Formula	Space group	Case	Theory	Remark	Surface formation energy [J/m²]	experiment
TiVSi4(110) surface	F222	slab thickness = 4.1 Å	DFT (PBE)	-	2.11	-
NbMo(100) surface	P2/m	slab thickness = 3.7 Å	DFT (r2SCAN)	doubtful: it includes the strain energy of another functional's geometry	2.88	-
hcp copper(0001) surface	-	slab thickness = 6.2 Å	MACE-MPA-0 (machine-learned potential)	-	1.21	Cu (Fm-3m): mean surface energy = 1.725 J/m² (crystal-vapor)
anatase titania(110) surface	I4_1/amd	slab thickness = 5.3 Å	DFT (PBE)	doubtful: it includes the strain energy of another functional's geometry	0.90	TiO2 (anatase, I41/amd): mean surface energy = 0.74 J/m² (anhydrous surface)
Ti	Fm-3m	(001) surface, 8.2 Å film	DFT (r2SCAN)	-	1.74	Ti (phase not stated): mean surface energy = 1.69 J/m² (at the melting point)
rock-salt LaTe	Fm-3m	(001) surface, 16.2 Å film	RPBE	doubtful: it includes the strain energy of another functional's geometry	0.22	-
In2PAs(11-20) surface	R3m	slab thickness = 6.4 Å	PBE+D3(BJ)	doubtful: it includes the strain energy of another functional's geometry	0.73	-
bcc indium metal(001) surface	-	slab thickness = 11.2 Å	DFT (PBEsol)	-	0.54	In (I4/mmm): mean surface energy = 0.63 J/m² (generally measured just below melting point)